First-principles data

(0001) face of beta-Si3N4 with a mixed termination of 6.0 Cl and 6.0 NH per square nanometre, reaction HfCl4 → HfCl4 (which only trades Cl with the surface, and is left with no bond to it), 1.50 nm² surface unit cell
functional: optB88-vdW//r2SCAN+rVV10
remark: r2SCAN+rVV10 missed its lab check on barriers
reaction barrier from the adsorbed state: 1.58 eV
TS energy relative to separated reactants: 1.14 eV